| Compound | Symmetry | Theory | Result |
|---|---|---|---|
| Ba2LaIn2Bi4 | C2/m, #12 | r²SCAN+rVV10 | average atomic basin volume of barium from Bader analysis 31.2 Å^3; average atomic basin volume of lanthanum from Bader analysis 25.1 Å^3; average atomic basin volume of indium from Bader analysis 27.7 Å^3; average atomic basin volume of bismuth from Bader analysis 46.3 Å^3 |
| C11H12O3 | P2_1, #4 | r²SCAN+rVV10 | average atomic basin volume of carbon from Bader analysis 7.9 Å^3; average atomic basin volume of hydrogen from Bader analysis 6.6 Å^3; average atomic basin volume of oxygen from Bader analysis 17.9 Å^3 |
| TiGa2Al | I-4m2, #119 | r²SCAN | average atomic basin volume of titanium from Bader analysis 11.3 Å^3; average atomic basin volume of gallium from Bader analysis 19.1 Å^3; average atomic basin volume of aluminum from Bader analysis 12.4 Å^3 |
| Y2AgP2O | C2/m | r²SCAN | average atomic basin volume of yttrium from Bader analysis 14.2 Å^3; average atomic basin volume of silver from Bader analysis 19.2 Å^3; average atomic basin volume of phosphorus from Bader analysis 25.3 Å^3; average atomic basin volume of oxygen from Bader analysis 13.8 Å^3 |
| Gd9Bi5O5 | P4/n | r²SCAN | average atomic basin volume of gadolinium from Bader analysis 18.4 Å^3; average atomic basin volume of bismuth from Bader analysis 44.9 Å^3; average atomic basin volume of oxygen from Bader analysis 14.1 Å^3 |
| Ni2Rh2AsP | P4mm, #99 | r²SCAN | average atomic basin volume of nickel from Bader analysis 9.7 Å^3; average atomic basin volume of rhodium from Bader analysis 14.7 Å^3; average atomic basin volume of arsenic from Bader analysis 13.7 Å^3; average atomic basin volume of phosphorus from Bader analysis 12.2 Å^3 |
| ordered Ba1.5Sr0.5Mg | P4/mmm, #123 | r²SCAN | average atomic basin volume of barium from Bader analysis 40.9 Å^3; average atomic basin volume of strontium from Bader analysis 66.7 Å^3; average atomic basin volume of magnesium from Bader analysis 51.5 Å^3 |
| Zr2Pd9Cu | P4/mmm, #123 | r²SCAN | average atomic basin volume of zirconium from Bader analysis 12.3 Å^3; average atomic basin volume of palladium from Bader analysis 16.5 Å^3; average atomic basin volume of copper from Bader analysis 12.0 Å^3 |
| LaPt4P6 | C2/c | r²SCAN | average atomic basin volume of lanthanum from Bader analysis 19.7 Å^3; average atomic basin volume of platinum from Bader analysis 19.8 Å^3; average atomic basin volume of phosphorus from Bader analysis 15.5 Å^3 |
| Na3La2PuTe6 | C2/m, #12 | r²SCAN+rVV10 | average atomic basin volume of sodium from Bader analysis 10.3 Å^3; average atomic basin volume of lanthanum from Bader analysis 23.5 Å^3; average atomic basin volume of plutonium from Bader analysis 23.5 Å^3; average atomic basin volume of tellurium from Bader analysis 50.3 Å^3 |
| C10H22N4O10 | C2 | r²SCAN+rVV10 | average atomic basin volume of carbon from Bader analysis 8.0 Å^3; average atomic basin volume of hydrogen from Bader analysis 2.8 Å^3; average atomic basin volume of oxygen from Bader analysis 17.3 Å^3; average atomic basin volume of nitrogen from Bader analysis 16.6 Å^3 |
| C12H14BrNO2 | P2_1, #4 | r²SCAN+rVV10 | average atomic basin volume of carbon from Bader analysis 9.2 Å^3; average atomic basin volume of hydrogen from Bader analysis 6.2 Å^3; average atomic basin volume of oxygen from Bader analysis 16.0 Å^3; average atomic basin volume of nitrogen from Bader analysis 10.8 Å^3; average atomic basin volume of bromine from Bader analysis 35.2 Å^3 |
| HgFeBr4 | P-42c, #112 | r²SCAN+U+rVV10 | average atomic basin volume of mercury from Bader analysis 26.0 Å^3; average atomic basin volume of iron from Bader analysis 14.4 Å^3; average atomic basin volume of bromine from Bader analysis 37.2 Å^3 |
| YZrNi2 | P2_1/m, #11 | r²SCAN | average atomic basin volume of yttrium from Bader analysis 16.4 Å^3; average atomic basin volume of zirconium from Bader analysis 15.5 Å^3; average atomic basin volume of nickel from Bader analysis 20.5 Å^3 |
| La3Ir4Ge4 | Immm, #71 | r²SCAN | average atomic basin volume of lanthanum from Bader analysis 20.8 Å^3; average atomic basin volume of iridium from Bader analysis 23.4 Å^3; average atomic basin volume of germanium from Bader analysis 17.5 Å^3 |
| BaCu2H4 | Cc | r²SCAN | average atomic basin volume of barium from Bader analysis 27.0 Å^3; average atomic basin volume of copper from Bader analysis 14.7 Å^3; average atomic basin volume of hydrogen from Bader analysis 8.1 Å^3 |
| BaCa2Cu | P4/mmm | r²SCAN | average atomic basin volume of barium from Bader analysis 45.4 Å^3; average atomic basin volume of calcium from Bader analysis 28.0 Å^3; average atomic basin volume of copper from Bader analysis 41.3 Å^3 |
| Cs3Hg2CdBr9 | P-3m1, #164 | r²SCAN+rVV10 | average atomic basin volume of cesium from Bader analysis 39.6 Å^3; average atomic basin volume of mercury from Bader analysis 20.4 Å^3; average atomic basin volume of cadmium from Bader analysis 16.6 Å^3; average atomic basin volume of bromine from Bader analysis 36.9 Å^3 |
| La12Rh6Sn | Im-3 | r²SCAN | average atomic basin volume of lanthanum from Bader analysis 28.1 Å^3; average atomic basin volume of rhodium from Bader analysis 27.4 Å^3; average atomic basin volume of tin from Bader analysis 49.7 Å^3 |
| CsMgInCl6 | P312, #149 | r²SCAN+rVV10 | average atomic basin volume of cesium from Bader analysis 38.7 Å^3; average atomic basin volume of magnesium from Bader analysis 5.5 Å^3; average atomic basin volume of indium from Bader analysis 13.5 Å^3; average atomic basin volume of chlorine from Bader analysis 32.6 Å^3 |
| MgNiZn | I4mm, #107 | r²SCAN | average atomic basin volume of magnesium from Bader analysis 5.8 Å^3; average atomic basin volume of nickel from Bader analysis 19.0 Å^3; average atomic basin volume of zinc from Bader analysis 17.5 Å^3 |
| Er4Po3S4 | C2/m | r²SCAN+rVV10 | average atomic basin volume of erbium from Bader analysis 15.7 Å^3; average atomic basin volume of polonium from Bader analysis 42.4 Å^3; average atomic basin volume of sulfur from Bader analysis 27.5 Å^3 |
| LaIrCuGa5 | Imm2, #44 | r²SCAN | average atomic basin volume of lanthanum from Bader analysis 22.6 Å^3; average atomic basin volume of iridium from Bader analysis 23.3 Å^3; average atomic basin volume of copper from Bader analysis 15.6 Å^3; average atomic basin volume of gallium from Bader analysis 16.4 Å^3 |
| K3NbF8 | P6_3mc, #186 | r²SCAN | average atomic basin volume of potassium from Bader analysis 18.6 Å^3; average atomic basin volume of niobium from Bader analysis 8.4 Å^3; average atomic basin volume of fluorine from Bader analysis 14.8 Å^3 |